Simulation summary

According to r²SCAN, Sr4Al2O6(O2) [P21/c, monoclinic] has a shear modulus of 34 GPa and a Young's modulus of 90 GPa. According to r²SCAN, Zr3ZnGa3 [C2/m, monoclinic] has an energy of formation of -0.64 eV/atom.